DFT results

GGA-PBEsol run on CsRbMnCl4Br2 (space group I-4m2, tetragonal) (remark: doubtful) finished: m_h* (harmonic average over directions) = 1.295 m₀
SOGGA run on Zr2AgAuCd4 (space group Amm2, orthorhombic), on the lattice of Zr2AgAuZn4 finished: average DOS within approximately ±0.2 eV of the Fermi level = 0.463 states/eV per atom
LDA run on Li2In2SiS6 (space group Cc, monoclinic) (remark: doubtful: it includes the strain energy of another functional's geometry) finished: E_form = -0.95 eV/atom
HSE06 run on Ta4Ga3Al (space group Pmm2, orthorhombic) finished: cell volume per atom = 16.3 Å³ per atom